B substituted at the Ti position in non-crystalline Ru$_{50}$Ti$_{50}$, sample mean, one value per site by r²SCAN (remark: not checked against measurements; a learned potential made the glass; only 1 site gave a value; sites were chosen for an easy hop of the host's atom) → binding energy to a neighboring Ti vacancy (positive = attractive) 0.62 eV, hopping barrier to a neighbouring vacant Ti site 0.30 eV